Crystal, Space group, System, Theory, Remark, Result
ordered W0.5Mo0.5, "Cmmm, No. 65", -, revTPSS, -, density of electronic states g(E) within roughly 0.4 eV on either side of the Fermi level 0.559 states/eV per atom
W2GeSiO8, "P3m1, No. 156", on the lattice of Hf2GeSiO8, PW91, doubtful, density of electronic states g(E) within roughly 0.4 eV on either side of the Fermi level 0.320 states/eV per atom
TiNb3Ru8, "P-4m2, No. 115", on the lattice of TiNb3Co8, optB88-vdW, -, density of electronic states g(E) within roughly 0.4 eV on either side of the Fermi level 0.923 states/eV per atom
La4MnFe3Si4, "P-4m2, No. 115", "+4.5% biaxial strain in the (110) plane, other dimensions held", PBEsol, -, density of electronic states g(E) within roughly 0.4 eV on either side of the Fermi level 0.984 states/eV per atom; electron spin polarization in an energy window around EF -14.48 %; maximum spin magnetic moment on a single atom 1.153 Bohr magnetons; strain energy 34.71 meV/atom; mean in-plane stress (negative in compression) 5.721 GPa
TiRu3O8, "Immm, No. 71", -, r²SCAN, -, density of electronic states g(E) within roughly 0.4 eV on either side of the Fermi level 0.627 states/eV per atom
MoNb5N6, "Cmmm, No. 65", -, BLYP, -, density of electronic states g(E) within roughly 0.4 eV on either side of the Fermi level 0.528 states/eV per atom
Pt5AgCu3Al3, P2/m, "-3% biaxial strain in the (100) plane, other dimensions held", RPBE, -, density of electronic states g(E) within roughly 0.4 eV on either side of the Fermi level 0.205 states/eV per atom
W3TaGeSi7, Imm2, -, revPBE, -, density of electronic states g(E) within roughly 0.4 eV on either side of the Fermi level 0.239 states/eV per atom
ZrTi2NbSi8, "Amm2, No. 38", -, PBE, -, density of electronic states g(E) within roughly 0.4 eV on either side of the Fermi level 0.353 states/eV per atom
Mo3ReS6Se2, "P3m1, No. 156", +1.5% shear strain between [1-100] and [11-20], LDA, -, density of electronic states g(E) within roughly 0.4 eV on either side of the Fermi level 0.242 states/eV per atom
CoAuAs2S2, P21, -1.5% biaxial strain in the (010) plane, PBE, -, density of electronic states g(E) within roughly 0.4 eV on either side of the Fermi level 0.504 states/eV per atom; strain energy 4.698 meV/atom; mean in-plane stress (negative in compression) -3.002 GPa
SnSeTe, "Pm, No. 6", -, PBE+D3(BJ), -, density of electronic states g(E) within roughly 0.4 eV on either side of the Fermi level 0.413 states/eV per atom
Ba4Zr3TaO12, "Im-3m, No. 229", -, PBEsol, -, density of electronic states g(E) within roughly 0.4 eV on either side of the Fermi level 0.145 states/eV per atom
Mo2ZrN3, "P-3m1, No. 164", -2% biaxial strain in the (0001) plane, PBE, -, density of electronic states g(E) within roughly 0.4 eV on either side of the Fermi level 0.535 states/eV per atom; strain energy 16.01 meV/atom; mean in-plane stress (negative in compression) -12.30 GPa
RuIrCu6Al8, "Cmmm, No. 65", -0.5% uniaxial strain along [100], revPBE, -, density of electronic states g(E) within roughly 0.4 eV on either side of the Fermi level 0.293 states/eV per atom; strain energy 0.086 meV/atom; tension-positive uniaxial stress -0.506 GPa
TlIn, "P4/mmm, No. 123", -, PBE, -, density of electronic states g(E) within roughly 0.4 eV on either side of the Fermi level 0.529 states/eV per atom; energy difference ΔE with respect to the R-3m ordered configuration 2.188 meV/atom